DFT results

monoclinic Ta<sub>2</sub>SrS<sub>5</sub>O (Cm) by HSE06 (remark: doubtful: the cell and its end members may not have kept one structure) → energy of mixing from SrTa2O6 and SrTa2S6 in the P-31m structure -3.350 meV/atom